Simulation summary

OsPdO4 [Cmmm] by r2SCAN meta-GGA → formation energy -0.87 eV per atom
NbMg2Na3O6 [Fddd] by r2SCAN meta-GGA → density 3.94 g/cm³, energy above competing phases 35 meV/atom, cohesive energy 5.10 eV/atom